DFT results

compound, symmetry, case, theory, remark, result, experiment
NbLa2O4, "I4/m, No. 87", -, r²SCAN+rVV10, -, total magnetic moment per atom 0.00 μB/atom, -
NaC2O2, P21/c, -, HSE06, -, calculated Eg (direct) 4.06 eV, -
CoSr4N3, "I4/mmm, No. 139", -, r2SCAN, -, total magnetic moment per atom 0.26 μB/atom, -
CuNb5B3, "Pmc21, No. 26", -, r2SCAN, -, total magnetic moment per atom 0.00 μB/atom, -
Cr3CaO4, "Pm-3n, No. 223", -, r²SCAN+U, -, elastic shear modulus 76 GPa; elastic modulus (E) 197 GPa, -
wurtzite InSb, -, -, r²SCAN+rVV10, -, elastic shear modulus 22 GPa; elastic modulus (E) 57 GPa, "InSb (F-43m): shear modulus 23 GPa (isotropic average); InSb (zincblende, F-43m): Young's modulus 61.9 GPa (isotropic polycrystal average)"
SnPd9Rh4Co6, "P4/mmm, No. 123", -, r2SCAN, -, compression modulus 192 GPa, -
ScCaSrO3Cl, "P4/nmm, No. 129", -, r²SCAN+rVV10, -, average volume per atom 16.0 Å3/atom, -
AlLiCl4, "I-4, No. 82", -, r2SCAN, -, total magnetic moment per atom 0.00 μB/atom, -
MgB2O4, "P-42m, No. 111", -, r2SCAN, -, total magnetic moment per atom 0.00 μB/atom, -
CaNaP, "P4/nmm, No. 129", type: half-Heusler, the RPA on a second structure type (on r²SCAN's orbitals), -, relative total energy of the half-Heusler polymorph in the random-phase approximation -31 meV atom⁻¹; unsigned energy difference vs. the MgAgAs-type half-Heusler structure (RPA) 31 meV atom⁻¹, -
CaCu3Ge4O12, Im-3, -, r²SCAN+U, -, E_f -1.74 eV atom⁻¹, -
FeCu5O4, "C2, No. 5", -, HSE06, -, calculated energy gap 1.95 eV, -
CrZn3Cs4O8, "P-4, No. 81", -, r2SCAN, -, crystal density 4.98 g cm⁻³; decomposition energy (negative if stable) 118 meV atom⁻¹; E_coh per atom 3.78 eV atom⁻¹, -
WAlCN, P63mc, (0001) surface, r2SCAN, may be polar, surface energy 2.94 J/m^2, -
Zn4As2Se, "C2, No. 5", -, r²SCAN+rVV10, -, E_f -0.35 eV atom⁻¹, -
IrTaSe4, "Pmn21, No. 31", -, r²SCAN+rVV10, -, E_f -0.75 eV atom⁻¹, -
Ca4HfSi4O14·5H2O, "P1, No. 1", -, r²SCANh, -, calculated energy gap 5.93 eV, -
Rh2Si2Se, "P21, No. 4", -, r²SCAN+rVV10, -, crystal density 7.21 g cm⁻³, -
Zn2SeS, Pna21, (210) surface, r2SCAN, -, surface energy 0.43 J/m^2, -
ZnHg2S3, "P1, No. 1", -, r²SCAN+rVV10, -, average volume per atom 22.4 Å3/atom, -
TcMn2O6, "P-31m, No. 162", -, r2SCAN, -, maximum on-site magnetic moment 2.38 μ_B; magnetization 0.00 T; E(lowest non-FM order) − E(FM) -87.9 meV per magnetic atom, -
Pd3V2, "Immm, No. 71", -, r2SCAN, -, total magnetic moment per atom 0.00 μB/atom, -
ScZn3AgSe5, "C2221, No. 20", -, r²SCAN+rVV10, -, total magnetic moment per atom 0.00 μB/atom, -
Li3FeN2, Ibam, -, r2SCAN, -, maximum on-site magnetic moment 0.85 μ_B; magnetization 0.22 T, -
IrNi2Fe2, "C2/m, No. 12", -, r2SCAN, -, crystal density 11.50 g cm⁻³; decomposition energy (negative if stable) 56 meV atom⁻¹; E_coh per atom 5.25 eV atom⁻¹; N(EF) 0.61 per eV per atom, -
ScCr3As3, C2/m, -, r²SCAN+rVV10, -, average volume per atom 17.9 Å3/atom, -
BeNa2O2, "C2/m, No. 12", -, HSE06, -, calculated energy gap 4.11 eV, -
tetragonal ZrOS, "P4/nmm, No. 129", -, HSE06, -, calculated Eg (direct) 1.66 eV, -
Al2Be6O9, "P-31m, No. 162", -, r2SCAN, -, total magnetic moment per atom 0.00 μB/atom, -
Ca2Ag2SiO5, P-1, -, r2SCAN, -, E_f -2.21 eV atom⁻¹, -
Ga4CaAs4, "P-3m1, No. 164", -, r²SCAN+rVV10, -, compression modulus 67 GPa, -